DFT results

| Crystal | Space group | Theory | Energy of formation [eV/atom] | experiment |
|---|---|---|---|---|
| niobium sulfide (NbS) | No. 166 | r2SCAN | -1.0 | - |
| NpB₂C | No. 166 | r2SCAN | -0.5 | - |
| intermetallic PbBi | No. 123 | r2SCAN | 0.1 | - |
| zirconium nitride (Zr₃N₄) | No. 166 | r²SCAN+rVV10 | -1.8 | - |
| RbPtTl4Se2 | P4/mmm | PBEsol | -0.3 | - |
| Zr₂N₂Se | No. 164 | r2SCAN | -1.9 | - |
| Li₂TiTeO₆ | No. 146 | r2SCAN | -2.2 | - |
| zinc beryllium telluride (ZnBeTe₂) | No. 160 | r²SCAN+rVV10 | -0.5 | - |
| intermetallic KSrBi | No. 129 | r²SCAN+rVV10 | -0.8 | - |
| SrCaSeS3 | C2 | HSE06+D3 | -1.6 | - |
| LuSc(BO3)2 | P2/c | r2SCAN | -3.3 | - |
| rhombohedral Bi2Te3 | R-3m | r²SCAN+D3 | -0.3 | formation enthalpy -77.4 kJ/mol (298 K) |
| Na2BeI4 | Fddd | r²SCAN+rVV10 | -1.1 | - |
| La3ScSb3Te2 | P63/mcm | r²SCAN+rVV10 | -1.5 | - |
| thallium indium sulfide (TlInS₂) | No. 194 | r²SCAN+rVV10 | -0.7 | - |
| intermetallic BaInSn₄ | No. 191 | PBEsol | -0.3 | - |